CCSD(T)//ωB97X-D3(BJ) gives the gas-phase dissociative electron attachment e⁻ + Mo(MeCp)(NO) → Mo(MeCp)⁻ + NO (remark: not checked against measurements; some of this molecule's thresholds have a large triples correction; a ground state's spin is unsure; spin-contaminated) a thermochemical threshold energy at 0 K of 2.56 eV.

B2GP-PLYP-D3(BJ)//ωB97X-D3(BJ) gives the gas-phase dissociative ionization e⁻ + RuH(iPr-amd)(CO)2 → RuH(CO)2⁺ + iPr-amd + 2 e⁻ (iPr-amd: N,N'-diisopropylacetamidinato) (remark: not checked against measurements) a thermochemical threshold energy at 0 K of 12.12 eV.

PBE0-D3(BJ)//ωB97X-D3(BJ) gives the gas-phase dissociative electron attachment e⁻ + YH(NMe2)2 → YH(NMe2)⁻ + NMe2 (remark: not checked against measurements) a thermochemical threshold energy at 0 K of 2.88 eV.

CCSD(T)//ωB97X-D3(BJ) predicts that the gas-phase dissociative ionization e⁻ + GeEt2Cl2 → GeEtCl2⁺ + C2H5 + 2 e⁻ (remark: not checked against measurements) has a thermochemical threshold energy at 0 K of 10.84 eV.

PBE0-D3(BJ)//ωB97X-D3(BJ) gives the gas-phase dissociative ionization e⁻ + W(CO)5(NMe3) → W(CO)5 + NMe3⁺ + 2 e⁻ (remark: not checked against measurements) a thermochemical threshold energy at 0 K of 9.09 eV.

ωB97M-V//ωB97X-D3(BJ) gives the gas-phase dissociative ionization e⁻ + Co(NMe2) → Co + NMe2⁺ (rearranged) + 2 e⁻ (remark: not checked against measurements; a ground state's spin is unsure; spin-contaminated) a thermochemical threshold energy at 0 K of 8.18 eV.

r2SCAN-D4//ωB97X-D3(BJ) gives the gas-phase dissociative electron attachment e⁻ + Ti(GeH3)(NMe2)3 → Ti(GeH3)(NMe2)2 + NMe2⁻ (remark: not checked against measurements) a thermochemical threshold energy at 0 K of 3.16 eV.

B2GP-PLYP-D3(BJ)//ωB97X-D3(BJ) gives the gas-phase ion-pair formation e⁻ + W(CO)4(py) → W(CO)4⁻ + pyridine⁺ + e⁻ (py: pyridine) (remark: not checked against measurements) a thermochemical threshold energy at 0 K of 9.10 eV.